Simulation summary

1. amorphous InGaZnO4 (cooled at 270 K/ps), O atom (bonded to 2 In and 2 Zn; 3.20 Å from the defect) at an O vacancy (charge +2; the missing O was bonded to 1 In and 2 Ga; nearest metals Ga at 2.1 Å, In at 2.2 Å, Ga at 2.4 Å, Zn at 3.0 Å and Ga at 3.0 Å): DFT (r2SCAN) (remark: such values missed their lab check; a learned potential made the glass; includes a lasting rearrangement of the glass) C_Q(¹⁷O) 1.57 MHz, EFG asymmetry parameter η 0.81